Calculated properties

With r2SCAN, we obtain for monoclinic BaMg3Ag (space group P2_1/m, No. 11) a width of the hyperbolic frequency range of 0.00 eV and a mean ε2 over 800–2500 nm (interband only, no Drude term) of 45. With r2SCAN, we obtain for orthorhombic CaAg2Zn (space group Cmcm, No. 63) a ρ × λ (worst axis) of 17.3 ×10⁻¹⁶ Ω m². Calculations on tetragonal SrY3In4 (space group P4/mmm, No. 123) with r2SCAN yield a modulus of elasticity in shear of 24.9 GPa, a Young's modulus of 64.6 GPa, a lateral contraction ratio ν of 0.30, a density of 6.06 g/cm³, a bulk modulus −V(∂P/∂V) of 52.9 GPa and a universal anisotropy of 3.3. Calculations on hexagonal BiRh2Te2 (space group P6_3/mmc, No. 194) with r2SCAN+rVV10 yield an elastic stiffness constant C11 of 124 GPa, an elastic stiffness constant C12 of 76.1 GPa, an elastic stiffness constant C13 of 41.1 GPa, an elastic stiffness constant C33 of 76.3 GPa and an elastic stiffness constant C44 of 34.2 GPa. Calculations on tetragonal TaNi4Al5 (space group P4/mmm, No. 123) with r2SCAN yield a N(E_F) of 0.36 per eV per atom. With r2SCAN+rVV10, we obtain for triclinic C19H16N2OS (space group P1, No. 1) a main component V_zz of the EFG tensor at O of -16.4 ×10²¹ V/m², an asymmetry parameter η of the O EFG tensor of 0.94, a magnitude of the O quadrupole coupling constant of 10.2 MHz, a highest O NQR frequency of 2.71 MHz, a main component V_zz of the EFG tensor at S of -20.1 ×10²¹ V/m² and an asymmetry parameter η of the S EFG tensor of 0.84. Calculations on Cs2HgBr2F2 (space group I4/mmm) with r2SCAN+rVV10 yield an electron density-of-states effective mass of 0.54 m_e, an effective density of states at the conduction band edge at 300 K of 1e+19 per cm³, an E_CB2 − E_CB1 of 3.62 eV, a hole mass of 2.5 m_e, a density-of-states mass m_d* for holes of 3.9 m_e and a valence-band effective DOS at 300 K of 2e+20 per cm³. Calculations on tetragonal NaCuIn2Te4 (space group I-4, No. 82) with r2SCAN+rVV10 yield a hole effective mass in the ab plane of 0.85 m_e and a hole eff. mass (c direction) of 0.87 m_e. Calculations on Na2AgAlAs2 (space group Ibam) with r2SCAN yield a normalized first moment of the occupied As 4p projected density of states about the VBM of -2.52 eV. With r2SCAN, we obtain for monoclinic Cs2B2S3O13 (space group P2_1/c, No. 14) a splitting of the top two valence bands of 0.00 eV. Calculations on orthorhombic Cu9Ta16O48 (space group Fmmm, No. 69) with r2SCAN+U yield a D(E_F) with spin-orbit interaction of 0.18 per eV per atom. Calculations on HfZr2Pd4As4 (space group Pm) with r2SCAN yield an elastic stiffness constant C11 of 179 GPa, an elastic stiffness constant C12 of 104 GPa, an elastic stiffness constant C13 of 89.8 GPa, an elastic stiffness constant C22 of 201 GPa, an elastic stiffness constant C23 of 111 GPa and an elastic stiffness constant C33 of 245 GPa.